Q: What does ωB97X-D3(BJ) give for the gas-phase abstraction Ru(MeCp)2 + OH → Ru(cyclo[C(CH2)CHCHCHCH])(MeCp) + H2O?
A: The Hirshfeld charge of Ru in the first product is 0.30 e, the O–H internuclear separation for the new bond in the second-listed product is 0.96 Å, the MBO of the newly formed O–H bond in product 2 is 1.00 and the partial atomic charge of oxygen in the second product (Hirshfeld method) is -0.33 e.